First-principles data

[RPBE//rev-vdW-DF2] SiH₄* → SiH₃* + H* on Mo(321) precovered with 5.4 Si/nm², 1.11 nm² cell: transition-state energy referenced to the vapour-phase reactant = -0.91 eV
[rev-vdW-DF2] reaction Ru(dmpd)2* → Ru(dmpd)* + dmpd* on Ru(0001) precovered with 5.0 O per nm², 1.59 nm² cell, dmpd: 2,4-dimethylpentadienyl (remark: this method missed its lab check on clean surfaces' barriers; any barrier to entering the layer is left out; DFT didn't follow the whole path): transition-state energy referenced to the vapour-phase reactant = -0.68 eV